Computed values

α-cristobalite SiO2(101) slab bearing 4.9 single silanols (≡Si-OH) per square nanometer of surface, band of the O-H stretch of OH bonded to Al (one mode per cell) at the reacting site after the step Al-O-H* + HfCl4 → Al-O-HfCl3* + HCl (earlier: AlMe3 monomer binds at O-H and loses Me as CH4, then H2O replaces the grafted group's Me with OH, releasing CH4 (twice)), cell area 1.6 nm² / r2SCAN+rVV10 (remark: not checked against measurements; the product may have lower forms) / infrared intensity (per cell, field normal to the surface): 32 km/mol
baddeleyite (ZrO2), Mg substitutional on Zr paired with an Y substitutional on Zr (Mg_Zr–Y_Zr), ground-state structure at each charge state q / r2SCAN meta-GGA (remark: the supercell may bias an open shell's anisotropy; not checked against measurements) / lowest principal value of the elastic dipole (positive if it expands the crystal) (charge 0): 1.8 eV / middle principal value of the elastic dipole (positive if it expands the crystal) (charge 0): 5.5 eV / highest principal value of the elastic dipole (positive if it expands the crystal) (charge 0): 12.7 eV
(Be, Sn) co-doped layered hexagonal GaN with 8.33% Be and 8.33% Sn on the cation sites, layers held flat, σ = 0, single SQS configuration, Ga40Be4Sn4N48 / r2SCAN+rVV10 / effective coordination number of Ga: 3.5 / mean bond length of Ga: 1.931 Å / effective coordination number of Be: 3.0 / mean bond length of Be: 1.742 Å / effective coordination number of Sn: 4.1 / mean bond length of Sn: 2.044 Å
cubic SrTiO3 (Pm-3m) doped with Ce on 3.7% of the Ti sites (6.2×10²⁰ cm⁻³), neutral dopants arranged periodically, fixed undoped r2SCAN cell, without spin-orbit interaction / TASK on r2SCAN geometries (remark: not checked against measurements; forms that distort the whole host were lower) / shift on doping of the lowest level into which the valence band edge splits: -0.072 eV / spectral weight of the lowest level into which the valence band edge splits: 10 % / shift on doping of the second-lowest level into which the valence band edge splits: -0.015 eV / spectral weight of the second-lowest level into which the valence band edge splits: 89 %